Calculated properties

crystal & space group & functional & formation energy per atom [eV atom⁻¹] & expt. \\
\hline
zirconium trichloride (ZrCl$_3$) & P6$_3$/mcm & DFT (LDA) & -1.98 & ZrCl3 (phase not stated): formation enthalpy = -171 kcal/mol, or -1.85 eV/atom (298 K) \\
cubic zirconium(IV) nitride & - & vdW-DF-cx & -1.76 & - \\
BaLa$_2$In$_2$Se$_7$ & Pbam & rVV10 & -1.45 & - \\
MnNi & P4/mmm & PBE0 & -0.45 & - \\